Simulation summary

Q: What does r²SCAN on HSE06 geometries give for the (As_Si–Se_Si) defect complex in Si-I (charge 0, spin 1/2, about C3v symmetry, nucleus: Si with 4 Si at 2.35 to 2.36 Å, 3.86 Å from the atom with the most spin, mean of 3 alike) (remark: probably depends on the cell's size; the isotropic part lacks core polarization)?
A: The ²⁹Si Fermi contact term is -15.6 MHz and the ²⁹Si anisotropic hyperfine parameter b (with A∥ = a + 2b) is -0.83 MHz.

Q: What does PBEsol on HSE06 geometries give for the (O_N–Si_N) defect complex in β-Si3N4 in P63/m, #176 (charge -1, spin 1/2, on the N site with 3 Si at a mean 1.74 Å and the N site with 3 Si at a mean 1.74 Å, about C1 symmetry, nucleus: Si with 3 N at 1.75 to 1.76 Å and 1 Si at 2.19 Å, 2.86 Å from the atom with the most spin) (remark: the isotropic part lacks core polarization)?
A: The ²⁹Si Fermi contact term is -43.0 MHz and the ²⁹Si anisotropic hyperfine parameter b (with A∥ = a + 2b) is -2.53 MHz.

Task: estimate the r²SCAN on HSE06 geometries result for the Si_C defect in 3C-SiC (3C polytype, charge +1, spin 1/2, about Cs symmetry, nucleus: Si with 4 Si at 2.16 to 2.24 Å, part of the defect and with the most spin) (remark: the isotropic part lacks core polarization).
Answer: ²⁹Si Fermi contact term -24.2 MHz and ²⁹Si anisotropic hyperfine parameter b (with A∥ = a + 2b) -36.8 MHz

Task: estimate the DD-PBE0 on HSE06 geometries result for Sn on Si's site next to interstitial Na in α-quartz SiO2 in P3221 (charge 0, spin 1/2, about C1 symmetry, nucleus: Si with 4 O at 1.60 to 1.63 Å, 3.11 Å from the atom with the most spin) (remark: the isotropic part lacks core polarization).
Answer: ²⁹Si Fermi contact term 9.22 MHz and ²⁹Si anisotropic hyperfine parameter b (with A∥ = a + 2b) -0.47 MHz

Q: What does DD-PBE0 on HSE06 geometries give for the P_Si defect in zircon (ZrSiO4) (charge -2, spin 1/2, about C1 symmetry, nucleus: Si with 4 O at 1.66 to 1.74 Å and 1 P at 2.45 Å, 2.45 Å from the atom with the most spin) (remark: this charge is never the stable one; the isotropic part lacks core polarization)?
A: The ²⁹Si Fermi contact term is -40.2 MHz and the ²⁹Si anisotropic hyperfine parameter b (with A∥ = a + 2b) is -4.63 MHz.

Task: estimate the DFT-HSE06 result for the Ni_Si defect in sinoite (Si2N2O) (charge 0, spin 2, about C1 symmetry, nucleus: Si with 1 O at 1.61 Å and 3 N at 1.71 to 1.75 Å, 3.09 Å from the atom with the most spin) (remark: the isotropic part lacks core polarization).
Answer: ²⁹Si Fermi contact term 5.89 MHz and ²⁹Si anisotropic hyperfine parameter b (with A∥ = a + 2b) -0.28 MHz

Q: What does PBEsol on HSE06 geometries give for Si on Hf's site next to Ti on Hf's site in monoclinic HfO2 in P21/c (charge -1, spin 1/2, about C1 symmetry, nucleus: Si with 4 O at 1.65 to 1.73 Å and 1 Ti at 2.83 Å, part of the defect, 2.83 Å from the atom with the most spin) (remark: the isotropic part lacks core polarization)?
A: The ²⁹Si Fermi contact term is -16.5 MHz and the ²⁹Si anisotropic hyperfine parameter b (with A∥ = a + 2b) is -0.48 MHz.

Task: estimate the r²SCAN on HSE06 geometries result for the (Si_Hf–Y_Hf) defect complex in HfSiO4 in I41/amd, #141 (charge 0, spin 1/2, about Cs symmetry, nucleus: Si with 4 O at 1.59 to 1.65 Å, 3.1 Å from the atom with the most spin) (remark: a lower, rearranged state exists; the isotropic part lacks core polarization).
Answer: ²⁹Si Fermi contact term 3.92 MHz and ²⁹Si anisotropic hyperfine parameter b (with A∥ = a + 2b) -0.26 MHz